γ-GeTe | rev-vdW-DF2 | maximum first-shell Ge–neighbour separation r_max: 3.116 Å